gaseous ReI / PBE0-D3(BJ) (remark: a ground state's spin is unsure) / coordination bond length Re-I, central atom to ligand 2.688 Å / central Re atomic charge from intrinsic atomic orbitals 0.60 e / net Bader charge on the Re center 0.48 e
gaseous ReI⁺, sextet, cation of: rhenium monoiodide / ωB97X-D3(BJ) / distance between Re and I 2.474 Å
gaseous ReI(CO)5 / PBE0-D3(BJ) / coordination bond length Re-I, central atom to ligand 2.801 Å / shortest center-to-ligand Re-C distance 1.927 Å / maximum Re-C distance between the central atom and its ligands 2.001 Å / central Re atomic charge from intrinsic atomic orbitals 0.41 e / net Bader charge on the Re center 1.29 e